* HNEtMe adsorbed on Si(111), with one H on each top Si atom, coverage 0.87 per nm², intact: rev-vdW-DF2//r2SCAN+rVV10 (remark: not checked against measurements) adsorption energy E_ads (negative = exothermic) -0.28 eV
* N2H4 adsorbed on Ru(0001) precovered with 1.9 (MeCp) per nm², 1.59 nm² cell: RPBE//rev-vdW-DF2 (remark: the same calculation in rev-vdW-DF2 missed its lab check on clean surfaces) E_ads (negative if bound) -0.34 eV
* Si2H6/Ir(211) with 1.6 acac nm⁻² preadsorbed, 1.82 nm² cell, acac: acetylacetonate: RPBE//rev-vdW-DF2 (remark: the same calculation in rev-vdW-DF2 missed its lab check on clean surfaces; it may split as it lands; the layer has a lower arrangement that the search missed) E_ads (negative if bound) 0.30 eV
* SiH4 adsorbed on Si-terminated PtSi(011) (axes b < a < c) precovered with 5.7 F per nm², 1.58 nm² cell: optB88-vdW//rev-vdW-DF2 (remark: the same calculation in rev-vdW-DF2 missed its lab check on clean surfaces; the surface itself rearranges; the layer rearranges into a lower form than its reference; it may split as it lands) E_ads (negative if bound) -0.32 eV, shift in adsorption energy vs. the clean surface (positive if weaker) -0.04 eV
* NF3 adsorbed on hydroxylated β-Ga2O3(010) with 5.8 terminal OH and 5.8 bridging OH per nm², not dissociated, surface concentration 0.73E14 cm-2: rev-vdW-DF2//r2SCAN+rVV10 (remark: not checked against measurements; at best metastable, as a reacted form is lower in r2SCAN+rVV10) adsorption energy E_ads (negative = exothermic) -0.23 eV
* Si2H6 adsorbed on Si-terminated NiSi2(111) precovered with 8.7 Cl per nm², 1.15 nm² cell: r2SCAN+rVV10//rev-vdW-DF2 (remark: the same calculation in rev-vdW-DF2 missed its lab check on clean surfaces; the surface itself rearranges) E_ads (negative if bound) -0.26 eV, shift in adsorption energy vs. the clean surface (positive if weaker) 0.09 eV
* pyridine adsorbed on bare Ge(111), with adatoms and rest atoms (2×2), not dissociated, surface concentration 0.60E14 cm-2: RPBE-D3//r2SCAN+rVV10 (remark: the same calculation in r2SCAN+rVV10 missed its lab check) adsorption energy E_ads (negative = exothermic) -0.50 eV
* SiH(CH3)3 adsorbed on Mo(110) precovered with 10.7 Si per nm², 1.12 nm² cell: rev-vdW-DF2 (remark: this method missed its lab check on clean surfaces) E_ads (negative if bound) -0.47 eV